Q: What does r2SCAN meta-GGA give for the (100) surface plane of A15 Nb3Bi (Nb-terminated, with Nb2Bi beneath and, on the other side, Nb2Bi-terminated, with Nb beneath)?
A: The surface energy γ̄ (mean of top and bottom surfaces) is 1.99 J/m^2 and the azimuthally averaged mean surface stress (tensile > 0) is 2.3 N/m.

Task: estimate the r2SCAN meta-GGA result for the (100) surface of YPtSi (Pnma) (ending in Si over Pt and, on the other side, ending in 2 Y over Si).
Answer: surface energy γ̄ (mean of top and bottom surfaces) 1.73 J/m^2 and azimuthally averaged mean surface stress (tensile > 0) 1.6 N/m

Q: What does r2SCAN meta-GGA give for the (001) surface of TiMo5Si2 (P-4m2) (ending in Ti over Mo2Si and, on the other side, ending in Mo2Si over Mo)?
A: The surface energy γ̄ (mean of top and bottom surfaces) is 2.72 J/m^2 and the azimuthally averaged mean surface stress (tensile > 0) is 2.7 N/m.

Task: estimate the r2SCAN meta-GGA result for the (110) surface of BiNiSe (P213) (ending in Bi over Bi and, on the other side, ending in BiNiSe over Ni).
Answer: surface energy γ̄ (mean of top and bottom surfaces) 0.60 J/m^2 and azimuthally averaged mean surface stress (tensile > 0) 0.2 N/m

Q: What does r2SCAN meta-GGA give for the (001) surface of HfZrO4 (P21) (ending in O over O and Hf and, on the other side, ending in O over O and Zr)?
A: The surface energy γ̄ (mean of top and bottom surfaces) is 1.63 J/m^2, the ESS − EV (filled surface states) is 0.39 eV, the depth of empty surface states below the conduction band minimum is 0.35 eV and the azimuthally averaged mean surface stress (tensile > 0) is 1.8 N/m.

Task: estimate the r²SCAN+rVV10 result for the (001) surface of Ba8Bi4OF2 (I4/mmm) (ending in Ba over Bi).
Answer: surface energy γ̄ (mean of top and bottom surfaces) 0.41 J/m^2 and azimuthally averaged mean surface stress (tensile > 0) 0.7 N/m

Q: What does r2SCAN meta-GGA give for the (10-12) surface plane of CaAuSb (P6_3mc) (Au-terminated, with Sb and 2 Ca beneath and, on the other side, Sb-terminated, with Au and 2 Ca beneath)?
A: The surface energy γ̄ (mean of top and bottom surfaces) is 0.62 J/m^2 and the azimuthally averaged mean surface stress (tensile > 0) is 0.8 N/m.

Task: estimate the r2SCAN meta-GGA result for the (100) surface plane of cubic Laves phase SrPd2 (Fd-3m) (Sr-terminated, with 2 Pd beneath and, on the other side, terminated by 2 Pd, with Sr beneath).
Answer: surface energy γ̄ (mean of top and bottom surfaces) 1.16 J/m^2 and azimuthally averaged mean surface stress (tensile > 0) 1.5 N/m

Q: What does r2SCAN meta-GGA give for the (001) surface plane of Sr2InTaO6 (C2/m) (terminated by a half-occupied layer of O, with In beneath and, on the other side, terminated by a half-occupied layer of O, with Sr beneath)?
A: The surface energy γ̄ (mean of top and bottom surfaces) is 1.77 J/m^2 and the azimuthally averaged mean surface stress (tensile > 0) is 0.1 N/m.

Q: What does r2SCAN meta-GGA give for the (10-11) surface plane of PtGaO2 (R-3m) (Pt-terminated, with O beneath and, on the other side, O-terminated, with Ga beneath)?
A: The surface energy γ̄ (mean of top and bottom surfaces) is 2.08 J/m^2 and the azimuthally averaged mean surface stress (tensile > 0) is 1.4 N/m.

Task: estimate the r2SCAN meta-GGA result for the (100) surface of Sc2FeRh5B2 (P4/mbm) (ending in half a plane of Sc over Rh and, on the other side, ending in half a plane of Sc over B).
Answer: surface energy γ̄ (mean of top and bottom surfaces) 2.46 J/m^2 and azimuthally averaged mean surface stress (tensile > 0) 2.0 N/m

Task: estimate the r2SCAN meta-GGA result for the (100) surface plane of C15b HfNi5 (Ni-terminated, with 2 Ni beneath and, on the other side, terminated by 2 Ni, with Hf beneath).
Answer: surface energy γ̄ (mean of top and bottom surfaces) 2.47 J/m^2 and azimuthally averaged mean surface stress (tensile > 0) 1.9 N/m

Task: estimate the r2SCAN meta-GGA result for the (001) surface plane of La2MgPt2Zn3 (Cm) (Zn-terminated, with LaPt beneath and, on the other side, Mg-terminated, with LaPt beneath).
Answer: surface energy γ̄ (mean of top and bottom surfaces) 1.02 J/m^2 and azimuthally averaged mean surface stress (tensile > 0) 0.9 N/m

Task: estimate the r²SCAN+rVV10 result for the (0001) surface plane of ordered W0.875Mo0.125Se2 (P-6m2) (terminated by 4 Se, with 4 W beneath and, on the other side, terminated by 4 Se, with W3Mo beneath).
Answer: surface energy γ̄ (mean of top and bottom surfaces) 0.20 J/m^2, energy per unit area to cleave the crystal 24.7 meV/Å² and azimuthally averaged mean surface stress (tensile > 0) 0.0 N/m

Task: estimate the r2SCAN meta-GGA result for the (0001) surface plane of ThCoGa (P-62m) (Co2Ga3-terminated, with Th3Co beneath and, on the other side, Th3Co-terminated, with Co2Ga3 beneath).
Answer: surface energy γ̄ (mean of top and bottom surfaces) 1.77 J/m^2 and azimuthally averaged mean surface stress (tensile > 0) 1.0 N/m

Task: estimate the r²SCAN+U result for the (10-11) surface of Ca3NiMnO6 (R-3c) (ending in Ca over O and, on the other side, ending in O over CaNi).
Answer: surface energy γ̄ (mean of top and bottom surfaces) 1.36 J/m^2, ESS − EV (filled surface states) 0.47 eV, depth of empty surface states below the conduction band minimum 0.61 eV and azimuthally averaged mean surface stress (tensile > 0) 0.6 N/m